Calculated properties

With r²SCAN+rVV10, we obtain for AuGaSn in P4/nmm a formation energy of -0.1 eV atom⁻¹.